Q: What does PBE+U give for Co2Rb2Si2O7 [P-31m, #162]?
A: The heat of formation is -2.2 eV/atom.